DFT results

SrMg4Ge2 (P42/mnm) / r²SCAN / calculated density: 3.41 g/cm^3 / signed distance to the hull of all other phases (positive above): 34 meV atom⁻¹ / cohesive energy (E_coh): 2.73 eV atom⁻¹ / N(EF): 0.33 per eV per atom
Hf2SiN (P63/mmc) / r²SCAN / net magnetic moment μ: 0.00 μB/atom
BaLa2ZnO5 (I4/mcm) / r2SCAN, Reuss's bound at 300 K / bulk modulus (Reuss bound) at 300 K calculated with r²SCAN: 111.8 GPa
HfNi12Zn3 (Im-3m) / PBEsol / net magnetic moment μ: 0.20 μB/atom
MgHgSe2 (P-4m2) / HSE06 / calculated lowest direct bandgap: 1.51 eV / calculated energy gap including spin-orbit interaction: 1.39 eV
(20-1)-oriented Mg2NiTa2O8 surface (C2/c) / r2SCAN+U / surface energy σ: 1.33 J/m2
Mg7NiO8 (P4/mmm) / r2SCAN+U / proportion of the positive part of the thermal expansion coefficient α at 300 K cancelled by phonons with Grüneisen parameter γ < 0, from r2SCAN with a Hubbard U correction: 0.00 % / αV/3 (r2SCAN+U, full QHA, 300 K): 10.9 ppm/°C
Y2Pd4P3 (I-4m2) / r²SCAN / G-modulus: 35 GPa / elastic modulus: 97 GPa